DFT results

Formula, Symmetry, System, Theory, Softest optical mode frequency at q = 0 (negative if unstable) [cm⁻¹]
LiMgPtAs, F-43m, -, r²SCAN, 25.40
TaMo3, Immm, [010]–[001] shear strain: +3%, GGA-PBEsol, 165.3